{"compound": "tetragonal InAs (indium arsenide)", "space_group": "P4/nmm, No. 129", "method": "rVV10", "min. optical phonon freq. at Γ (imag. as negative) [cm^-1]": 57.84}
{"compound": "NaAgYInI6", "space_group": "R3", "system": "-1% biaxial strain in the (0001) plane", "method": "hybrid DFT (HSE06)", "min. optical phonon freq. at Γ (imag. as negative) [cm^-1]": 26.72}
{"compound": "RuAuF6", "space_group": "R-3", "method": "DFT (r2SCAN)", "remark": "not the ground state", "min. optical phonon freq. at Γ (imag. as negative) [cm^-1]": 70.28}
{"compound": "orthorhombic SnSr2S3Se", "space_group": "Ama2, No. 40", "method": "hybrid DFT (HSE06)", "min. optical phonon freq. at Γ (imag. as negative) [cm^-1]": 10.73}
{"compound": "ScZrIn", "space_group": "P63/mmc", "method": "PET-OMat-S (machine-learned potential)", "min. optical phonon freq. at Γ (imag. as negative) [cm^-1]": -32.38}
{"compound": "tetragonal ZnIr2V", "space_group": "P4/mmm, No. 123", "system": "pressure: 2 GPa", "method": "DFT-PBEsol", "min. optical phonon freq. at Γ (imag. as negative) [cm^-1]": 90.36}
{"compound": "monoclinic Ga2InAl2As5", "space_group": "Cm, No. 8", "system": "+2.4% biaxial strain parallel to (010), zero out-of-plane strain", "method": "hybrid DFT (HSE06)", "min. optical phonon freq. at Γ (imag. as negative) [cm^-1]": 59.56}
{"compound": "rhombohedral Sn2HfS3Se3", "space_group": "R3, No. 146", "system": "in the unit cell of TiSn2S3Se3", "method": "r2SCAN+D3(BJ)", "min. optical phonon freq. at Γ (imag. as negative) [cm^-1]": 58.93}